We ran DFT (PBEsol) on tetragonal Bi1 Li1 Sr1 (I4₁md) and found that its bulk modulus is 30 GPa.